{"formula": "hexagonal Co", "sg": "#194", "case": "step running along [-12-10] that results from misorientation towards (0001) on the (10-11) surface, average over 8-fold coordinated Co atoms (cutoff 2.92 Å) on the unreconstructed (30-34) vicinal surface, monolayer-high steps, 14.5 Å wide terraces with closely spaced top two planes, PBEsol minimum-energy edge termination with 7-fold coordinated Co as its least coordinated atom", "xc": "DFT-PBEsol", "z − z_bulk (z along the outward normal of the vicinal surface) [Å]": -0.04, "average change from bulk in the lengths of bonds to neighboring atoms [%]": -0.9, "centroid of the occupied d-projected DOS with respect to E_F [eV]": -2.02, "atomic magnetic moment [Bohr magnetons]": 1.79}
{"formula": "hexagonal zinc oxide (ZnO)", "sg": "#186", "case": "(0001) surface plane, wurtzite, slab of 20.9 Å, 1×1 relaxed cell, 1.98 Å spacing between the cut planes, Zn termination (O on the reverse face), first-layer Zn atom", "xc": "DFT-r2SCAN", "remark": "may depend on the slab's thickness", "outward relaxation relative to the bulk-terminated position [Å]": -0.11, "lateral displacement relative to the bulk-terminated position [Å]": 0.00, "q_Bader [e]": 1.06, "minimum Zn-O distance [Å]": 1.925}
{"formula": "CdSe", "sg": "F-43m", "case": "(111) surface, 21.2 Å slab, relaxed in the 1×1 cell, cut between atomic planes 2.65 Å apart, with Cd outermost on one side and Se on the other, on the side cut with Cd outermost, for the outermost Cd atom", "xc": "DFT-r2SCAN", "remark": "may depend on the slab's thickness", "outward relaxation relative to the bulk-terminated position [Å]": -0.16, "lateral displacement relative to the bulk-terminated position [Å]": 0.00, "q_Bader [e]": 0.64, "minimum Cd-Se distance [Å]": 2.575}